With an optimally tuned hybrid (PBE-based, with a spin-orbit correction), we obtain for defect chalcopyrite mercury thiogallate a calculated excess of the least direct gap over the band gap, by the optimally tuned hybrid of 0.00 eV. Calculations on PbLaCuS3 in Cmcm with an optimally tuned hybrid (PBE-based, with a spin-orbit correction) yield a calculated excess of the least direct gap over the band gap, by the optimally tuned hybrid of 0.13 eV.